Computed values

HfSiO₄ (hafnium silicate) in F4̄3m, no. 216 by DFT-PBE => calculated minimum direct energy gap 4.796 eV
ReRuB₄ in P6̄m2, no. 187, neutral B vacancy defect (VB) (site 1 of 2), 24-atom supercell, referenced to the pure elements by DFT (r2SCAN) => formation energy E_f 2.4 eV
AgMg2GaS4 in Pmn21, Au substituting for Ag, 1 in 4 by DFT-PBEsol => calculated widest DOS gap near the Fermi level EF 1.946 eV, calculated HOMO-LUMO energy gap ΔEHL 1.946 eV
ordered ZnSe₀.₅Te₀.₅(112̄0) in P3m1, no. 156, 6.2 Å thick layer by DFT-PBEsol => electron affinity (EA) 3.5 eV
Ni₂CuSn(100) in Ama2, no. 40, 4.2 Å thick layer by DFT-PBE => E_vac − EF 4.5 eV
Ga5AlN6 in P31m by HSE06@PBE => calculated minimum direct energy gap 3.337 eV
Ca₂AsCl in P3m1, no. 156, Cu-for-Ca substitution (CuCa) (6-fold site), (0001) biaxial strain ε∥ = +1.5% (ordered-cell indexing), 1 of 18 sublattice sites by DFT-PBEsol => lattice parameter along the a axis 4.377 angstrom, unit-cell edge length c 7.207 angstrom, mean dopant–neighbour distance over the 6 closest atoms 2.736 angstrom, relative variation of the volume per atom 0.712 %
Ti₃CN₂ in Immm, no. 71, neutral C vacancy defect (VC), periodic cell with 30 atoms by DFT-PBEsol => mean outward NN displacement Δr around the defect 0.101 angstrom, largest host-atom relaxation distance 0.114 angstrom